compound; space group; system; method; result
tetragonal YSc2Al2N5; #139; -; r²SCAN; V/N 11.2 Å3/atom
orthorhombic SrCaPb; #62; +1.2% shear deformation between [010] and [001]; r²SCAN; theoretical bandgap 0.59 eV
orthorhombic InAlS2Se; #36; under biaxial strain of -1.5% in the (010) plane; DD-r2SCANH; theoretical minimum direct band gap 3.325 eV
orthorhombic LuGeNO2; #74; -; r2SCAN+rVV10; theoretical minimum direct band gap 2.013 eV